Simulation summary

1. monoclinic zirconium dioxide, Pd at the Zr position (Pd$_{Zr}$), charge -1, spin 1/2, about C1 symmetry: r²SCAN on HSE06 geometries summed spin population Σρ(O) 0.32 electrons, summed spin population Σρ(Pd) 0.65 electrons, summed spin population Σρ(Zr) 0.03 electrons